Computed values

r²SCAN+rVV10 predicts that a freestanding (001)-oriented ZrO2 thin film 6 cation layers thick, cut from the ferroelectric orthorhombic Pca2_1 phase (ε_biaxial = +1.5%, bare slab, polar axis ∥ [001], +/− faces defined by as-cut P) (remark: this method missed its lab check; the film left that phase as it relaxed, and what it became depends on the search) has a bulk-referenced out-of-plane strain between cation planes 1 and 2 (labeled from the face with positive bound polarization charge) of 4.3 %, a bulk-referenced out-of-plane strain between cation planes 2 and 3 (labeled from the face with positive bound polarization charge) of 3.6 %, a bulk-referenced out-of-plane strain between cation planes 3 and 4 (labeled from the face with positive bound polarization charge) of 3.4 %, a bulk-referenced out-of-plane strain between cation planes 4 and 5 (labeled from the face with positive bound polarization charge) of 3.6 % and a bulk-referenced out-of-plane strain between cation planes 5 and 6 (labeled from the face with positive bound polarization charge) of 4.3 %.